DFT results

Compound, Symmetry, System, Theory, Remark, Result
MoGeSi, Pmn21, "(100) slab, 5.1-Å-thick slab", GGA-PBE, -, computed band gap 0.00 eV
WSSe, Cm, "point defect As_Se (site 4 of 4), with 12.5% arsenic", PBE+D3(BJ), -, lattice constant a 25.44 Å; lattice constant b 3.217 Å; lattice constant c 5.565 Å; mean distance from the doped site to its 3 nearest neighbours 2.553 Å; change in volume per atom -0.469 %
Ga6P5As, Pmm2, "neutral point defect V_P (site 1 of 3), 24-atom cell, chemical potentials of the pure elements", GGA-PBEsol, doubtful: it includes the strain energy of another functional's geometry, formation energy 3.26 eV
Fe4Mn3, R-3m, -, GGA-PBEsol, -, volume 10.7 Å³ per atom
BN (boron nitride), -, nanosheet, GGA-PBE, -, electron affinity 1.14 eV
Sn2GeSiO8, Cmm2, -, GGA-PBEsol, -, volume 10.3 Å³ per atom
NiCoSi2, Pmmm, "point defect Ir_Co, doped at 1 in 8, biaxially strained by -3.6% in the (100) plane", GGA-PBEsol, -, substitution energy 0.52 eV
Ti2GeO6, C222, -, GGA-PBEsol, doubtful: the cell and its end members may not have kept one structure, energy of mixing from TiO2 and GeO2 in the P6222 structure -19.22 meV/atom